TPSSh run on 3C-silicon carbide (F-43m, No. 216), vanadium-for-Si substitution, 3.7% V doping finished: computed maximum gap around the Fermi energy = 1.499 eV, computed HOMO-LUMO gap = 0.000 eV, total spin moment ms of the cell = 1 Bohr magnetons, highest spin magnetic moment among all atomic sites = 0.703 Bohr magnetons; vs experimental value: undoped SiC (3C, F-43m): band gap 2.2 eV (298 K)
GGA-PBEsol run on CdAl4Sb4S (R3m, No. 160), Te-for-Sb substitution (site 3 of 4), sublattice concentration 1/16 finished: computed maximum gap around the Fermi energy = 0.560 eV, computed HOMO-LUMO gap = 0.000 eV
vdW-DF run on lithium gallate (I-42d, No. 122), neutral vacant O site, 32 atoms/cell finished: computed maximum gap around the Fermi energy = 3.048 eV, computed HOMO-LUMO gap = 3.048 eV; vs experimental value: undoped LiGaO2 (Pna21): band gap 5.2 eV
HSE run on MgZn6O7 (R3m, No. 160), neutral vacant Zn site (site 5 of 6), 42 atoms/cell finished: computed maximum gap around the Fermi energy = 1.721 eV, total spin moment ms of the cell = 2 Bohr magnetons, highest spin magnetic moment among all atomic sites = 0.593 Bohr magnetons
HSE run on KSrBrI2 (Cmcm, No. 63), S-for-Br substitution, 16.7% S doping finished: computed maximum gap around the Fermi energy = 2.964 eV, computed HOMO-LUMO gap = 1.788 eV, total spin moment ms of the cell = 1 Bohr magnetons, highest spin magnetic moment among all atomic sites = 0.800 Bohr magnetons
GGA-PBEsol run on Sr2Bi2O5 (P2_1/m, No. 11), Ge-for-Bi substitution (site 2 of 2), sublattice concentration 1/8 (remark: doubtful) finished: computed maximum gap around the Fermi energy = 0.767 eV
r²SCAN+rVV10 run on B6P5As (Cm, No. 8) finished: computed maximum gap around the Fermi energy = 1.314 eV, computed HOMO-LUMO gap = 1.314 eV
HSE run on Rb2Cd5As4 (Cmcm, No. 63), neutral vacant As site (site 2 of 2), 44 atoms/cell finished: computed maximum gap around the Fermi energy = 0.421 eV, computed HOMO-LUMO gap = 0.000 eV
DD-r²SCANH run on CsScHgF6 (P312, No. 149), neutral Ne interstitial, 27 atoms/cell finished: computed maximum gap around the Fermi energy = 8.882 eV, computed HOMO-LUMO gap = 8.882 eV
r²SCAN run on beta-NaFeO2-type magnesium silicon nitride, Hf-for-Mg substitution, sublattice concentration 1/8 finished: computed maximum gap around the Fermi energy = 3.449 eV, computed HOMO-LUMO gap = 0.328 eV; vs experimental value: undoped MgSiN2 (Pna21): band gap 5.6 eV (X-ray emission and absorption)
TASK run on RaPdO3 (P6_3mc, No. 186), neutral vacant Pd site, 30 atoms/cell finished: computed maximum gap around the Fermi energy = 1.640 eV, computed HOMO-LUMO gap = 0.000 eV
PBE0 run on Ca5Ge3O11 (P-1), P substituting for O (site 4 of 11), 1 in 22 (remark: doubtful) finished: computed maximum gap around the Fermi energy = 2.603 eV
PBEsol0 run on InGa3P3As (Cm, No. 8) finished: computed maximum gap around the Fermi energy = 2.420 eV, computed HOMO-LUMO gap = 2.420 eV
HSE run on Cd3Zn2SeTe4 (F222) finished: computed maximum gap around the Fermi energy = 1.590 eV, computed HOMO-LUMO gap = 1.590 eV
TM run on 1T-platinum disulfide finished: computed maximum gap around the Fermi energy = 0.787 eV, computed HOMO-LUMO gap = 0.787 eV; vs experimental value: band gap 0.95 eV
r²SCANh run on Mg4AlTaO8 (F-43m, No. 216) finished: computed maximum gap around the Fermi energy = 5.830 eV, computed HOMO-LUMO gap = 5.830 eV